{"compound": "Ti-Au-In compound Ti4AuIn3", "space_group": "#123", "system": "(110)-oriented surface, 4.2 Å slab", "method": "PET-OMAD-S (machine-learned potential)", "surface energy [J/m²]": 1.4}
{"compound": "Rb2AgNbS4", "system": "(010) film, about 14 Å thick, with Se for the outermost S", "method": "HISS+SOC", "calculated band gap [eV]": 2.6}
{"compound": "HgZn2Te3 (mercury zinc telluride)", "space_group": "#8", "system": "Bi on the Te site (site 1 of 6), 1 of 18 replaced", "method": "LDA", "calculated gap between filled and empty levels [eV]": 0.000}
{"compound": "BaIrCu", "space_group": "C2/m", "system": "(100) surface, 5.3 Å film", "method": "HSE06", "remark": "doubtful: it includes the strain energy of another functional's geometry", "surface energy [J/m²]": 0.5}
{"compound": "Al3AuNiPdHf3", "space_group": "#143", "system": "neutral antisite Pd on the Hf sublattice, periodic cell with 27 atoms", "method": "r2SCAN", "density of states within about 0.4 eV of the Fermi level [states/eV per atom]": 0.527}
{"compound": "AlZr3C2 MAX phase", "system": "Hg on the Al site, 1 of 6 replaced", "method": "GAM", "substitution energy [eV]": 0.8}
{"compound": "BeZnCd2SeTe3", "space_group": "Cm", "method": "HSE06", "mean distance from Zn to its 4 nearest neighbours [Å]": 2.631, "mean distance from Cd to its 4 nearest neighbours [Å]": 2.766}
{"compound": "WTiMo2Te8 (tungsten titanium molybdenum telluride)", "space_group": "#187", "system": "Sb on the Te site (site 1 of 4), 1 of 24 replaced", "method": "LDA", "density of states within about 0.4 eV of the Fermi level [states/eV per atom]": 0.378}
{"compound": "delta-Al3Pd2", "method": "PBEsol", "density of states within about 0.4 eV of the Fermi level [states/eV per atom]": 0.243}
{"compound": "TaNbInC (tantalum niobium indium carbide)", "space_group": "#187", "system": "(11-20)-oriented surface, 4.7 Å slab", "method": "PET-OMat-S (machine-learned potential)", "surface energy [J/m²]": 2.2}
{"compound": "La4Ni3Sb8", "space_group": "Fmm2", "system": "Pb substituting for Sb (site 3 of 3), 1 in 16", "method": "r²SCAN+SOC", "density of states within about 0.4 eV of the Fermi level [states/eV per atom]": 0.543}
{"compound": "CaIr2SiGe", "space_group": "P4/nmm", "system": "neutral Ca vacancy, 30-atom cell, from the pure elements", "method": "PET-OMAD-S (machine-learned potential)", "defect formation energy [eV]": 3.5}
{"compound": "HfZr2Ti4N7 (hafnium zirconium titanium nitride)", "space_group": "#160", "system": "O on the N site (site 4 of 7), doped with 4.76% oxygen", "method": "HSE06", "density of states within about 0.4 eV of the Fermi level [states/eV per atom]": 0.284}
{"compound": "Au-Ag-Sn compound Au5Ag6Sn", "space_group": "#71", "system": "(001)-oriented surface, 12.3 Å slab", "method": "HSE06", "remark": "doubtful: it includes the strain energy of another functional's geometry", "surface energy [J/m²]": 0.9}
{"compound": "RuCo3Si8", "space_group": "Fmmm", "method": "LDA", "density of states within about 0.4 eV of the Fermi level [states/eV per atom]": 0.442}
{"compound": "SnBiSe", "space_group": "P3m1", "system": "Pb substituting for Bi (next to 3 Bi and 3 Se), 1 in 8", "method": "PET-OMAD-S (machine-learned potential)", "remark": "doubtful: it includes the strain energy of another functional's geometry", "substitution energy [eV]": 0.0}
{"compound": "Na6CoSe4 (sodium cobalt selenide)", "space_group": "#186", "system": "neutral Se vacancy (7-fold site), periodic cell with 44 atoms", "method": "HSE06", "remark": "doubtful: the moment doesn't fit the electron count, so bands are partly filled on this k-mesh", "calculated widest gap near the Fermi level [eV]": 0.814, "calculated gap between filled and empty levels [eV]": 0.000, "net spin moment of the cell [μB]": 10.5, "largest spin moment on one atom [μB]": 2.531}
{"compound": "Sc4Ir7Ge6 (scandium iridium germanide)", "space_group": "#229", "system": "La on the Sc site, 1 of 8 replaced", "method": "HSE06", "substitution energy [eV]": 1.0}
{"compound": "MgZnSSe", "space_group": "P63mc", "system": "(10-10) surface, 6.9 Å film", "method": "HLE16", "calculated band gap [eV]": 3.1}
{"compound": "RhCo4", "space_group": "I4/mmm", "method": "HSE06", "calculated band gap [eV]": 0.0}
{"compound": "BaSrAl4O8 (barium strontium aluminum oxide)", "space_group": "#162", "system": "neutral Ba self-interstitial, 42-atom supercell, elemental reference states", "method": "rev-vdW-DF2", "remark": "doubtful: it includes the strain energy of another functional's geometry", "defect formation energy [eV]": 5.4}
{"compound": "WNb2S5Se", "space_group": "#8", "method": "rVV10", "calculated band gap [eV]": 0.0}
{"compound": "(10-10) rhombohedral sodium azide surface", "system": "7.4 Å slab", "method": "LAK", "remark": "doubtful: it includes the strain energy of another functional's geometry", "surface energy [J/m²]": 0.5}
{"compound": "Rb2LiAlH6 (rubidium lithium aluminum hydride)", "space_group": "#225", "system": "Cs on the Rb site, 1 of 8 replaced", "method": "LDA", "substitution energy [eV]": 0.1}